DFT results

Formula, Symmetry, Functional, Remark, Energy of mixing from Lu2Ge2O7 and Y2Ge2O7 in the C2/m structure [meV/atom]
YLuGe₂O₇, C2, r2SCAN, doubtful: the cell and its end members may not have kept one structure, -2.792